Calculated properties

According to r2SCAN+rVV10, PbGeS3 [P21/c] has a formation energy of a surface S vacancy of 1.65 eV.
At the r2SCAN+rVV10 level, BiGaS<sub>3</sub> [Ama2] shows a formation energy of a surface S vacancy of 2.31 eV.
At the r2SCAN+D4 level, orthorhombic GeS [Pnma] shows a formation energy of a surface S vacancy of 2.32 eV.
According to r2SCAN+D4, β-GaS [P6<sub>3</sub>/mmc] has a formation energy of a surface S vacancy of 3.28 eV.